Crystal & Theory & Ea from the adsorbed reactant [eV] \\
\hline
elementary step cyclo[C(CH2CH3)CH2CH2CH2CH2]* → cyclo[C(CH2CH3)CH2CH2CH2CH]* + H* on the Ru(10-11) surface & RPBE//rev-vdW-DF2 & 0.10 \\